Simulation summary

DFT-r2SCAN run on K2W2O7 (potassium ditungstate) [P2_1/c, #14], (010)-oriented surface, film 13.7 angstroms in thickness finished: ionization energy = 5.81 eV
DFT (LDA) run on ScCuOS [P4/nmm, #129], (101)-oriented surface, film 13.2 angstroms in thickness finished: ionization energy = 4.75 eV
r2SCAN+D3(BJ)-ATM run on Ca2V2O7 (calcium pyrovanadate) [C2/m, #12], (110)-oriented surface, film 16.7 angstroms in thickness finished: ionization energy = 7.10 eV
HSE12s run on BaZrN2 [P4/nmm, #129], (100)-oriented surface, film 10.3 angstroms in thickness finished: ionization energy = 3.25 eV
DFT-r2SCAN run on HfTi2SiO8 [Imm2, #44], (100)-oriented surface, film 9.6 angstroms in thickness finished: ionization energy = 7.67 eV
DFT-PBEsol run on scheelite-type lutetium orthovanadate, (101)-oriented surface, film 4.5 angstroms in thickness finished: ionization energy = 7.14 eV
HSEsol run on Ga3Al2NP4, (010) film, about 8 Å thick (on the ordered crystal's own axes) finished: ionization energy = 6.11 eV
DFT-PBEsol run on Rb2CdZn2O4 [C2/m, #12], (110)-oriented surface, film 13.1 angstroms in thickness finished: ionization energy = 4.11 eV